r²SCAN run on amorphous InGaZnO_x (In/Ga/Zn molar ratio 5/1/3), Zn atom (with a share of the trapped electrons; neighbours O at 1.88, 1.92, 1.98 and 2.06 Å; nearest metal In at 2.99 Å; 2.23 Å from the defect) at an O vacancy (charge 0; the missing O was bonded to 3 In and 1 Zn; nearest metals In at 1.7 Å, In at 1.9 Å, Zn at 2.2 Å, In at 2.7 Å and In at 3.5 Å) (remark: a learned potential made the glass) finished: defect-induced increase in the s-electron population of the atom's sphere = 0.06
ωB97M-V/SMD//B3LYP-D4 run on cleavage of the Si–C bond in Si(OH)₂F-CH₃, a molecular model of low-k organosilicate glass, by the HF₂⁻ ion in water, 1 M etchant, +3 explicit H2O, direct reaction, no adduct formed (remark: this method missed its lab check) finished: gas-phase electronic energy term in the Gibbs free energy barrier ΔG‡ at 25 °C = 44.5 kJ/mol, continuum solvation contribution to the Gibbs energy of activation at 25 °C = 35.4 kJ/mol, zero-point energy contribution to the Gibbs free energy of activation at 25 °C = 7.9 kJ/mol, thermal enthalpy contribution to ΔG‡ at 25 °C = -1.7 kJ/mol, entropy correction (-TΔS) to the Gibbs activation energy at 25 °C = 56.7 kJ/mol
optB88-vdW//rev-vdW-DF2 run on Mo(NH)F₅* on the Mo/N-terminated β-Mo₂N(001) surface (remark: the same calculation in rev-vdW-DF2 missed its lab check) finished: formation energy (reference phases: Mo(s), HF(g), NH₃(g), H₂(g)) = -5.59 eV
ωB97M-V//r²SCAN+rVV10 run on SnF₄ (001), reaction Sn(hfac)* + 3 F* → Sn vacancy + SnF3(hfac)(g) at a top Sn atom (originally bonded to 6 F), surface unit cell of 1.65 nm² (remark: not checked against measurements) finished: energy change on desorption of the etch product = 4.14 eV
r²SCAN ΔSCF on HSE06 geometries run on monoclinic HfO₂(001)/amorphous SiO₂ stack, Si atom (bonded to 1 H at 1.44 Å and 3 O at 1.61 to 1.64 Å; bonded to the added H; 1.5 Å into the amorphous SiO2 from the interface) at interstitial H (charge -1; 1.3 Å into the amorphous SiO2 from the interface) in a stack (remark: atoms' shifts narrowly missed their lab check; one small model of the interface; the frozen core made Si's shifts 12% too large in test molecules) finished: EB(Si 2p, with defect) − EB(Si 2p, same atom without defect) = -1.73 eV
HSE06 on r²SCAN geometries run on amorphous InGaZnO_x (In/Ga/Zn molar ratio 1/3/2), O atom (bonded to 1 Ga and 2 Zn; 3.28 Å from the defect) at interstitial H (charge +1; as a hydroxyl; nearest metals Zn at 2.4 Å, In at 2.4 Å, Zn at 2.5 Å, Zn at 2.7 Å and Zn at 2.7 Å) (remark: such values missed their lab check; a learned potential made the glass) finished: ¹⁷O quadrupolar coupling constant C_Q = 4.29 MHz
RPBE//rev-vdW-DF2 run on surface-bound SiHN(CH₃)₂ on silicon-terminated TaSi₂(10-12) (remark: the same calculation in rev-vdW-DF2 missed its lab check) finished: ΔE_form (ref. CH₄(g), NH₃(g), SiH₄(g), H₂(g)) = 1.69 eV
r²SCAN-D4//ωB97X-D3(BJ) run on gaseous MoCp(OH)2, name: (cyclopentadienyl)dihydroxomolybdenum (remark: not checked against measurements; a ground state's spin is unsure) finished: ionization energy without geometry relaxation = 6.19 eV, IE_ad = 6.20 eV, EA_vert = 0.04 eV, adiabatic electron affinity = 0.82 eV
B2GP-PLYP-D3(BJ)//ωB97X-D3(BJ) run on gaseous RuF2(OH), name: difluoro(hydroxo)ruthenium (remark: not checked against measurements; spin-contaminated) finished: ionization energy without geometry relaxation = 10.99 eV
r²SCAN-D4/SMD//B3LYP-D4 run on reaction in water of the OH⁻ anion with the silicon nitride model compound SiF₃-NH₂ to break the Si–N bond, 3 extra explicit H2O, [etchant] = 1 M, associative pathway (remark: this method missed its lab check) finished: free energy of the pre-reaction complex with respect to the isolated reactants at 25 °C = 28.6 kJ/mol, ΔG‡(TS1) vs. separated reactants (Si–O formation, 25 °C) = 34.7 kJ/mol, G(first intermediate, adduct) − G(separated reactants) at 25 °C = 2.2 kJ/mol, ΔG(separated reactants → adduct Int2) at 25 °C = -64.3 kJ/mol, G(TS3, H transfer) − G(isolated reactants) at 25 °C = -37.8 kJ/mol, Gibbs free energy change for forming the third intermediate (adduct) from the isolated reactants at 25 °C = -51.8 kJ/mol
HSE06 run on bixbyite In2O3 (space group Ia-3), N on O's site next to N on O's site, charge +3, spin 1/2, about C1 symmetry, nucleus: In with 5 O at 2.08 to 2.17 Å, 2.75 Å from the atom with the most spin (remark: the isotropic part lacks core polarization) finished: Fermi contact hyperfine parameter a of ¹¹⁵In = 21.6 MHz, anisotropic ¹¹⁵In hyperfine interaction constant b (A∥ = a + 2b) = 2.53 MHz
r²SCAN+rVV10 run on clean ruthenium (0001) surface, reaction Si(OH)(OtBu)3 → C12H27O4Si* + H* (by O-H scission; Si(OH)(OtBu)3 = tris(tert-butoxy)(hydroxy)silane), 1.01 nm² surface unit cell (remark: not checked against measurements) finished: ΔE, separated reactants → adsorbed products, annealed surface = -2.84 eV
r²SCAN + T-matrix and Boltzmann transport run on zinc blende GeSi, W_Ge defect, ordered configuration, charge state 0, spin S = 2/2 (remark: this method missed its lab check; leaves out scattering by the defect's spin or reorientation; the real, disordered material conducts heat much less well) finished: critical defect concentration for a 10% drop in κL at 300 K = 1.6e+18 cm⁻³, critical defect concentration for a 50% drop in κL at 300 K = 3.1e+19 cm⁻³
PBEsol run on wurtzite-type AlN with lutetium substituted on 16.7% of the cation sites, single-domain (0001) epitaxial film, +1% biaxial strain, alloy modeled by one Al₄₀Lu₈N₄₈ SQS (remark: the same calculation in r2SCAN+rVV10 missed its lab check) finished: d33,f along the film normal = 9.03 pm/V
rev-vdW-DF2//r²SCAN+rVV10 run on Pt(111) with a terrace F coverage of 0.9 nm⁻², etch step *PtF + *F → PtF2(g) (the Pt is an adatom, and takes F from the terrace), surface unit cell of 1.07 nm² (remark: not checked against measurements; its electronic state is in doubt; the open-shell product is less sure) finished: reaction energy to the separated products = 2.66 eV, E_des of the product from its lowest-energy adsorbed state found = 2.65 eV
LAK on r²SCAN geometries run on amorphous In-Ga-Zn oxide (In:Ga:Zn = 2:2:1), Ga atom (bonded to 4 O; 3.68 Å from the defect) at interstitial H (charge -1; as H on metal; nearest metals In at 1.9 Å, In at 2.0 Å, In at 2.8 Å, In at 3.1 Å and In at 3.4 Å) (remark: such values missed their lab check; a learned potential made the glass; usually not the lowest form at this charge) finished: C_Q(⁷¹Ga) = 15.6 MHz